{"compound": "Ni3In", "space_group": "P6_3/mmc", "system": "Ca substituting for In, substituted fraction x = 1/6", "method": "r²SCAN", "remark": "doubtful: the average over energy may be far from the value at the Fermi level itself, and can even change the other way", "spin polarization near the Fermi level [%]": -44.14}
{"compound": "cubic BaFeO3", "space_group": "Pm-3m", "method": "r2SCAN+rVV10", "remark": "doubtful", "spin polarization near the Fermi level [%]": 28.37}
{"compound": "Mn4CoAl5", "space_group": "P4/mmm", "system": "(110) facet, 7.8 Å slab", "method": "r²SCAN", "remark": "doubtful", "spin polarization near the Fermi level [%]": -36.89}
{"compound": "EuHg", "space_group": "Pm-3m", "system": "neutral Hg-on-Eu antisite, 32-atom cell", "method": "GGA-PBEsol", "spin polarization near the Fermi level [%]": 79.40, "net spin magnetisation per cell [μ_B]": 105.6, "largest local spin magnetic moment μ_spin [μ_B]": 6.861}
{"compound": "CoPd4", "space_group": "C2/m", "method": "r2SCAN+rVV10", "spin polarization near the Fermi level [%]": -44.32, "largest local spin magnetic moment μ_spin [μ_B]": 2.241}
{"compound": "orthorhombic SrCuO2", "system": "Ru substituting for Cu, substituted fraction x = 1/8", "method": "BLYP", "remark": "doubtful", "spin polarization near the Fermi level [%]": -10.98, "net spin magnetisation per cell [μ_B]": 2.603}
{"compound": "InCoF6", "space_group": "R-3", "system": "neutral interstitial In, 32-atom host supercell", "method": "r2SCAN+rVV10", "spin polarization near the Fermi level [%]": -100, "net spin magnetisation per cell [μ_B]": 13, "largest local spin magnetic moment μ_spin [μ_B]": 2.989}
{"compound": "Co2TlSe2", "space_group": "I4/mmm", "system": "(101) surface, 3.6 Å film", "method": "BEEF-vdW", "remark": "doubtful", "spin polarization near the Fermi level [%]": -24.65, "largest local spin magnetic moment μ_spin [μ_B]": 0.571}
{"compound": "Y3Fe2B2N3", "space_group": "I4/mmm", "system": "(100) facet, 3.4 Å slab", "method": "vdW-DF2", "remark": "doubtful", "spin polarization near the Fermi level [%]": -19.78}
{"compound": "Mg4MnNi7", "space_group": "Cmm2", "system": "closely spaced impurity pair", "method": "DFT-LDA", "remark": "doubtful", "spin polarization near the Fermi level [%]": -0.29, "net spin magnetisation per cell [μ_B]": 6.037}
{"compound": "Zr12Fe6Al17Ni", "space_group": "C2", "method": "GGA-PBEsol", "remark": "not the ground state; doubtful: the cells may be in different spin or electronic states, so their differences needn't come from the stated change", "spin polarization near the Fermi level [%]": 0.53, "largest local spin magnetic moment μ_spin [μ_B]": 0.970}
{"compound": "CoAl5", "space_group": "P-3m1", "system": "(10-10) facet, 7.3 Å slab", "method": "GGA-PBEsol", "remark": "doubtful", "spin polarization near the Fermi level [%]": -5.82}
{"compound": "AuIn2", "space_group": "Fm-3m", "system": "Gd substituting for In, 1 in 16", "method": "HSE", "spin polarization near the Fermi level [%]": 1.61, "net spin magnetisation per cell [μ_B]": 7.469, "largest local spin magnetic moment μ_spin [μ_B]": 7.161}
{"compound": "L21 CeCu2In", "system": "Ag substituting for Cu, substituted fraction x = 1/16", "method": "HSE", "remark": "doubtful", "spin polarization near the Fermi level [%]": -2.97, "net spin magnetisation per cell [μ_B]": 8.427, "largest local spin magnetic moment μ_spin [μ_B]": 0.961}
{"compound": "HfTi3VN5", "space_group": "Cm", "system": "neutral Ti vacancy (site 3 of 3), 30-atom cell", "method": "r²SCAN", "spin polarization near the Fermi level [%]": 4.44, "largest local spin magnetic moment μ_spin [μ_B]": 1.497}
{"compound": "FeZn2", "space_group": "I4/mmm", "system": "(110) facet, 7.3 Å slab", "method": "r²SCAN", "remark": "doubtful", "spin polarization near the Fermi level [%]": -49.38}
{"compound": "Ti4CrCN4", "space_group": "C2/m", "method": "GGA-PBEsol", "remark": "not the ground state", "spin polarization near the Fermi level [%]": 5.49, "largest local spin magnetic moment μ_spin [μ_B]": 1.730}
{"compound": "MnFe2CoNi2", "space_group": "P4/mmm", "system": "(110) facet, 6.9 Å slab", "method": "r²SCAN", "spin polarization near the Fermi level [%]": -59.40, "largest local spin magnetic moment μ_spin [μ_B]": 4.063}
{"compound": "Sr2ScTiO6", "space_group": "C2/m", "method": "r²SCAN", "spin polarization near the Fermi level [%]": -54.67, "largest local spin magnetic moment μ_spin [μ_B]": 0.180}
{"compound": "MgCo2O3", "space_group": "Immm", "method": "r²SCAN", "remark": "not the ground state; doubtful", "spin polarization near the Fermi level [%]": -98.69}
{"compound": "CoPt2Ni", "space_group": "Pmm2", "system": "(110) facet, 6.5 Å slab", "method": "r²SCAN", "remark": "doubtful", "spin polarization near the Fermi level [%]": -73.34}
{"compound": "Fe3PtPd2", "space_group": "Pmmm", "system": "(110) facet, 6.5 Å slab", "method": "BEEF-vdW", "remark": "doubtful", "spin polarization near the Fermi level [%]": -61.92}
{"compound": "Cu3Au-type MnPt3", "method": "GGA-PBEsol", "remark": "doubtful", "spin polarization near the Fermi level [%]": 38.52}
{"compound": "Hf2CoN2", "space_group": "I4/mmm", "system": "(001) facet, 5.8 Å slab", "method": "rMS-RPBEl", "remark": "doubtful", "spin polarization near the Fermi level [%]": 87.71}
{"compound": "Sr2NiZn2P3", "space_group": "P63/mmc", "system": "Au substituting for Zn, 1 in 12", "method": "GGA-PBEsol", "remark": "doubtful", "spin polarization near the Fermi level [%]": -3.08, "largest local spin magnetic moment μ_spin [μ_B]": 0.076}
{"compound": "Pt5NiCu6", "space_group": "Immm", "system": "(001) facet, 5.7 Å slab", "method": "GGA-PBEsol", "spin polarization near the Fermi level [%]": -29.81, "largest local spin magnetic moment μ_spin [μ_B]": 0.606}
{"compound": "YCo3Ga2", "space_group": "P6/mmm", "system": "neutral Ga interstitial, 36-atom cell", "method": "r²SCAN", "remark": "doubtful", "spin polarization near the Fermi level [%]": -39.26, "net spin magnetisation per cell [μ_B]": 24.82, "largest local spin magnetic moment μ_spin [μ_B]": 1.761}
{"compound": "ErCoGa5", "space_group": "P4/mmm", "method": "GGA-PBEsol", "spin polarization near the Fermi level [%]": -72.13, "largest local spin magnetic moment μ_spin [μ_B]": 2.509}
{"compound": "SmAgPb", "space_group": "P6_3mc", "system": "(10-10) facet, 4.2 Å slab", "method": "GGA-PBEsol", "spin polarization near the Fermi level [%]": 73.51, "largest local spin magnetic moment μ_spin [μ_B]": 5.814}
{"compound": "Cu4O3", "space_group": "I4_1/amd", "system": "N substituting for O (site 1 of 2), 16.7% N-doped", "method": "r²SCAN", "spin polarization near the Fermi level [%]": 31.23}
{"compound": "Mg2VO4", "space_group": "Fd-3m", "system": "Au substituting for vanadium, substituted fraction x = 1/4", "method": "GGA-PBEsol", "remark": "doubtful", "spin polarization near the Fermi level [%]": 42.86, "net spin magnetisation per cell [μ_B]": 0.667}
{"compound": "MnCoPtAl", "space_group": "F-43m", "system": "neutral Al vacancy, 32-atom host supercell", "method": "r²SCAN", "remark": "doubtful: two programs disagree under PBEsol", "spin polarization near the Fermi level [%]": -7.38}